Li₂HfV₆N₉ (space group P6₃/mcm, no. 193) was studied in DFT-r2SCAN, where its ρ equals 6.53 g/cm3, its ΔE vs. competing phases equals 47 meV/atom, its E_coh equals 5.76 eV atom⁻¹ and its density of states at the Fermi level equals 0.35 per eV per atom. Within DFT-r2SCAN, NbBe₂C₂ (space group P3̄m1, no. 164) is found to have a ρ of 5.19 g/cm3, a ΔE vs. competing phases of 66 meV/atom, an E_coh of 6.20 eV atom⁻¹ and a density of states at the Fermi level of 0.21 per eV per atom. SnO2 (space group I4/m) was studied in r²SCAN+rVV10, where its ρ equals 5.58 g/cm3, its ΔE vs. competing phases equals 132 meV/atom and its E_coh equals 4.88 eV atom⁻¹. When SnO2 (P42/mnm) is measured, the cohesive energy is 4.7714 eV per atom (standard enthalpy of atomisation at 298 K). When SnO2 (phase not stated) is measured, the density is 6.95 g/cm³ (tetragonal). LaB (space group Cmcm) was studied in r²SCAN+rVV10, where its ρ equals 5.61 g/cm3, its ΔE vs. competing phases equals 38 meV/atom, its E_coh equals 5.63 eV atom⁻¹ and its density of states at the Fermi level equals 0.75 per eV per atom. CaAlNbO₅ (space group Cc, no. 9) was studied in DFT-r2SCAN, where its ρ equals 3.96 g/cm3, its ΔE vs. competing phases equals 23 meV/atom and its E_coh equals 6.50 eV atom⁻¹. Within DFT-r2SCAN, W₂B (space group P4₂/mnm, no. 136) is found to have a ρ of 15.72 g/cm3, a ΔE vs. competing phases of 417 meV/atom, an E_coh of 7.22 eV atom⁻¹ and a density of states at the Fermi level of 0.56 per eV per atom. As measured, W2B (tetragonal, I4/mcm) has a density of 17.09 g/cm³ (theoretical (X-ray) density). Within optB86b-vdW, Y3C2 (space group P-3m1) is found to have a ρ of 4.71 g/cm3, a ΔE vs. competing phases of 10 meV/atom and a density of states at the Fermi level of 0.45 per eV per atom. PbC₂NH₈I₂Br (space group P1, no. 1) was studied in DFT-r2SCAN, where its ρ equals 3.64 g/cm3, its ΔE vs. competing phases equals 50 meV/atom and its E_coh equals 3.44 eV atom⁻¹.